{"formula": "Rb2BO3", "sg": "P63/mmc", "xc": "r²SCAN", "magnetization M [μB per atom]": 0.00}
{"formula": "NiV2Se6", "sg": "C2/m", "xc": "r2SCAN+rVV10", "magnetization M [μB per atom]": 0.00}
{"formula": "Fe2Ni", "sg": "C2/m", "xc": "r²SCAN", "magnetization M [μB per atom]": 2.13}
{"formula": "V6O7F5", "sg": "P1", "xc": "r2SCAN+U", "magnetization M [μB per atom]": 0.61}
{"formula": "Ni2RhCu5", "sg": "C2/m", "xc": "r²SCAN", "magnetization M [μB per atom]": 0.00}
{"formula": "Co5Ni3", "sg": "I-4m2", "xc": "r²SCAN", "magnetization M [μB per atom]": 1.41}
{"formula": "Hf5FeSn3", "sg": "P63/mcm", "xc": "r²SCAN", "magnetization M [μB per atom]": 0.14}
{"formula": "Hf2CoNiIr2Al2", "sg": "P-4m2", "xc": "r²SCAN", "magnetization M [μB per atom]": 0.00}
{"formula": "CuMn2(PO4)3", "sg": "P-1", "xc": "r2SCAN+U", "magnetization M [μB per atom]": 0.39}
{"formula": "Rb2CeThS4", "sg": "P2/m", "xc": "r2SCAN+rVV10", "magnetization M [μB per atom]": 0.00}
{"formula": "K2MgU2Se6", "sg": "C2/m", "xc": "r2SCAN+rVV10", "magnetization M [μB per atom]": 0.36}
{"formula": "Ti8CrBi2", "sg": "Immm", "xc": "r²SCAN", "magnetization M [μB per atom]": 0.00}